Simulation summary

r²SCAN+rVV10 gives triclinic C6H8O4 (space group #2) a gap slope with pressure of -113 meV/GPa, a calculated gap slope with log volume of 1.59 eV, a calculated least direct gap slope with log volume of 1.59 eV and a hydrostatic bulk modulus of 14.1 GPa.
r²SCAN+rVV10 gives monoclinic C10H10CoN4O4 (space group #14) a gap slope with pressure of -18.4 meV/GPa, a calculated gap slope with log volume of 0.55 eV, a calculated least direct gap slope with log volume of 0.44 eV, a log moment slope with log volume of 0.00 and a hydrostatic bulk modulus of 30.1 GPa.
r2SCAN meta-GGA gives double perovskite Sr2CaIrO6 a gap slope with pressure of -8.2 meV/GPa, a calculated gap slope with log volume of 1.02 eV, a calculated least direct gap slope with log volume of 0.88 eV, a log moment slope with log volume of 0.12 and a hydrostatic bulk modulus of 125 GPa.
r2SCAN meta-GGA gives tetragonal Ta2Mn2Ir2GaAl (space group #115) a gap slope with pressure of -7.7 meV/GPa, a calculated gap slope with log volume of 1.96 eV, a calculated least direct gap slope with log volume of 1.76 eV and a hydrostatic bulk modulus of 254 GPa.
r2SCAN meta-GGA gives orthorhombic magnesium palladium oxide Mg2PdO4 (space group #74) a gap slope with pressure of 2.0 meV/GPa, a calculated gap slope with log volume of -0.30 eV, a calculated least direct gap slope with log volume of -1.05 eV and a hydrostatic bulk modulus of 152 GPa.
r²SCAN+rVV10 predicts that orthorhombic vanadium pentoxide (V2O5) (space group #62) has a gap slope with pressure of -6.9 meV/GPa, a calculated gap slope with log volume of 0.15 eV, a calculated least direct gap slope with log volume of -0.26 eV and a hydrostatic bulk modulus of 21.9 GPa. Experiment gives V2O5 (Pmmn) a bulk modulus of 50 GPa.
r²SCAN+rVV10 gives triclinic C17H17FO2 (space group #2) a gap slope with pressure of -81.9 meV/GPa, a calculated gap slope with log volume of 1.01 eV, a calculated least direct gap slope with log volume of 0.95 eV and a hydrostatic bulk modulus of 12.3 GPa.
r²SCAN+rVV10 gives orthorhombic SiOF2 (space group #52) a gap slope with pressure of -10.4 meV/GPa, a calculated gap slope with log volume of 0.02 eV, a calculated least direct gap slope with log volume of 0.02 eV and a hydrostatic bulk modulus of 2.0 GPa.
r²SCAN+rVV10 predicts that triclinic C12H14N4NiO6 (space group #2) has a gap slope with pressure of -77.6 meV/GPa, a calculated gap slope with log volume of 1.13 eV, a calculated least direct gap slope with log volume of 0.88 eV, a log moment slope with log volume of -0.01 and a hydrostatic bulk modulus of 14.6 GPa.
r2SCAN meta-GGA gives tetragonal Cs-Sn compound CsSn (space group #142) a gap slope with pressure of -157 meV/GPa, a calculated gap slope with log volume of 1.85 eV, a calculated least direct gap slope with log volume of 1.85 eV and a hydrostatic bulk modulus of 11.8 GPa.
r2SCAN meta-GGA predicts that spinel FeSc2S4 has a gap slope with pressure of -27.1 meV/GPa, a calculated gap slope with log volume of 2.15 eV, a calculated least direct gap slope with log volume of 1.51 eV, a log moment slope with log volume of 0.08 and a hydrostatic bulk modulus of 79.4 GPa.
r2SCAN meta-GGA gives hexagonal Sr3(BO3)P (space group #194) a gap slope with pressure of 40.3 meV/GPa, a calculated gap slope with log volume of -2.34 eV, a calculated least direct gap slope with log volume of 0.87 eV and a hydrostatic bulk modulus of 58.2 GPa.